Calculated properties

vdW-DF2 run on InMe3 adsorbed on bare TiN(111), ending in Ti, coverage 1.08 per nm², reacted: split into InCH3 (on Ti) and 2 × CH3 (on Ti), 2 In-C bonds opened (remark: the program warned about an electronic state; may include a change of the slab's magnetic state) finished: shortest bond from adsorbate In to surface Ti = 2.94 Å